First-principles data

## a 6-atom Ti cluster on α-cristobalite SiO2(101) with 4.9 F per nm², lowest form found, unreacted with the surface
rev-vdW-DF2 results
remark: the same calculation in r2SCAN+rVV10 missed its lab check; may include a change of the surface itself; an atom lies within the surface; rests on an intact structure that is metastable against reacting with the surface; a cluster changed between flat and heaped in this method; the flat form isn't level
energy released per atom when isolated adatoms aggregate into the cluster (positive if exothermic): 3.17 eV
E_form per atom (vs. bulk metal): 1.94 eV
cohesive energy per atom of the adsorbed cluster, including its bonding to the surface, vs. free atoms (positive = bound): 3.45 eV
fragmentation energy into adsorbed clusters of 3 and 3 atoms: 4.21 eV

## an isolated pair of neutral I and Ba atoms, lowest electronic state found, relative to the separate atoms
scalar-relativistic CCSD(T) results
remark: not checked against measurements
interatomic potential energy U(r) at r = 1 Å: 353.3 eV
interatomic potential energy U(r) at r = 1.1 Å: 242.6 eV
interatomic potential energy U(r) at r = 1.2 Å: 171.0 eV
interatomic potential energy U(r) at r = 1.3 Å: 122.3 eV
interatomic potential energy U(r) at r = 1.4 Å: 87.96 eV
interatomic potential energy U(r) at r = 1.5 Å: 63.57 eV

## oxygen interstitial at the Σ75 asymmetric grain boundary (3 -4 0)/(2 -11 10) in face-centered cubic iridium, misorientation angle 52.2°, site at rank 2 of 132 in descending stability according to a machine-learned interatomic potential, solute atoms per area 0.9 nm⁻²
r²SCAN results
remark: not checked against measurements
segregation energy relative to the most stable bulk Ir site (negative = bound): -1.96 eV

## isolated Cu⁰–La⁰ atom pair, lowest-energy state found, with respect to the isolated atoms
scalar-relativistic ωB97M-V results
remark: not checked against measurements
interatomic potential energy U(r) at r = 1.3 Å: 38.00 eV
interatomic potential energy U(r) at r = 1.4 Å: 24.02 eV
interatomic potential energy U(r) at r = 1.5 Å: 14.98 eV
interatomic potential energy U(r) at r = 1.6 Å: 9.146 eV
interatomic potential energy U(r) at r = 1.8 Å: 2.965 eV
interatomic potential energy U(r) at r = 2 Å: 0.377 eV

## unsupported 8-cation-layer (101) slab cleaved from ferroelectric o-HfO2 (Pca21), c as the polar axis, uptake of 5 H2O per surface in a 36 Å² cell
r²SCAN+rVV10 results
remark: not checked against measurements; it may have no barrier to the lower form; only metastable
effective coordination number in cation layer 7, counted from the positively polarized surface: 6.7
effective coordination number in cation layer 8, counted from the positively polarized surface: 6.5

## sinoite (disilicon dinitride oxide), tin substitutional on silicon, N↑ − N↓ equivalent to 1 μB at q = -1 and 0 μB at q = -2
HISS results
remark: one charge is never the lowest (negative U); this method missed its lab check
(−1/−2) CTL above the VBM: 5.09 eV
(−1/−2) CTL below the CBM: 2.34 eV

## amorphous indium gallium oxide with an atomic In:Ga ratio of 3:1, Ga atom (bonded to 4 O; 3.77 Å from the defect) at an O vacancy holding one H (charge +1; as H on metal; the missing O was bonded to 2 In and 1 Ga; nearest metals Ga at 1.8 Å, In at 2.6 Å, In at 2.6 Å, Ga at 2.9 Å and In at 3.6 Å)
HSE06 on r²SCAN geometries results
remark: such values missed their lab check; a learned potential made the glass
C_Q (e²qQ/h) of ⁷¹Ga: 12.5 MHz

## AlF2I adsorbed on Al-terminated γ-TiAl(110)
optB88-vdW//rev-vdW-DF2 results
remark: the same calculation in rev-vdW-DF2 missed its lab check
adsorption energy ΔE_ads (exothermic negative): -2.31 eV
reaction energy to form it from solid aluminum and gaseous HF, HI and H2: -6.00 eV